Calculated properties

Formula  Case  Functional  Remark  log10 of the rate constant for desorption in s⁻¹ at 200 °C  log10 of the rate constant for desorption in s⁻¹ at 300 °C  log10 of the rate constant for desorption in s⁻¹ at 400 °C
Al(C2H5)2(dmap) adsorbed on Al-terminated Ni2Al3(10-11)  dmap: 1-dimethylamino-2-propoxide  detailed balance with unit sticking on rev-vdW-DF2  this method missed its lab check on binding energies  -1.8  1.7  4.2